PBEsol+DMFT at 600 K with a fixed double counting, paramagnetic predicts that ThTcCo3 in P-6m2 (double counting: fixed, kelvin: 600) has a DMFT spectral gap in the paramagnetic state of 0.0 eV, a mass enhancement m*/m from DFT+DMFT of 1.50, a DMFT electronic specific heat coefficient per formula unit of 25.3 mJ/(mol K²), a largest long-lived local moment along one axis in paramagnetic DMFT of 0.40 μB and a largest unscreened (instantaneous) local moment along one axis within DMFT of 1.72 μB. PBEsol+DMFT at 600 K with J = 0.4 eV and a fixed double counting, paramagnetic predicts that V2CoC2 in I4/mmm (j: 0.4, double counting: fixed, bands: pbesol, kelvin: 600) has a DMFT spectral gap in the paramagnetic state of 0.0 eV, a mass enhancement m*/m from DFT+DMFT of 2.01, a DMFT electronic specific heat coefficient per formula unit of 32.6 mJ/(mol K²), a largest long-lived local moment along one axis in paramagnetic DMFT of 0.55 μB and a largest unscreened (instantaneous) local moment along one axis within DMFT of 1.67 μB. PBEsol+DMFT at 600 K with a fixed double counting, paramagnetic gives Mg4Hf3V2N9 in C2/m (double counting: fixed, bands: pbesol, kelvin: 600) a DMFT spectral gap in the paramagnetic state of 0.0 eV, a mass enhancement m*/m from DFT+DMFT of 1.88, a DMFT electronic specific heat coefficient per formula unit of 31.9 mJ/(mol K²), a largest long-lived local moment along one axis in paramagnetic DMFT of 0.78 μB and a largest unscreened (instantaneous) local moment along one axis within DMFT of 1.84 μB. r2SCAN+DMFT at 600 K with a fixed double counting, paramagnetic predicts that NaSr7Ti4V4N16 in Cm (double counting: fixed, bands: r2scan, kelvin: 600) has a DMFT spectral gap in the paramagnetic state of 0.0 eV, a largest long-lived local moment along one axis in paramagnetic DMFT of 0.49 μB and a largest unscreened (instantaneous) local moment along one axis within DMFT of 1.67 μB.